Simulation summary

At the rev-vdW-DF2 level, Rh in place of one Al atom 4.2 Å below the Al/Ni-terminated NiAl(110) surface shows a height of Rh relative to the top atomic plane of the clean surface of -4.16 Å, a shift of Rh from its lattice site of 0.01 Å, a Rh–Ni nearest-neighbour distance of 2.61 Å, a Rh–Al nearest-neighbour distance of 2.76 Å, a q_Bader(Rh) of -0.92 e and a largest shift in a host atom's position of 0.13 Å. At the rev-vdW-DF2 level, Rh substituting for one Si atom at a depth of 4.4 Å in Si-terminated tetragonal MoSi₂(112) shows a height of Rh relative to the top atomic plane of the clean surface of -4.14 Å, a shift of Rh from its lattice site of 0.23 Å, a Rh–Si nearest-neighbour distance of 2.51 Å, a Rh–Mo nearest-neighbour distance of 2.61 Å, a q_Bader(Rh) of -0.69 e and a largest shift in a host atom's position of 0.18 Å.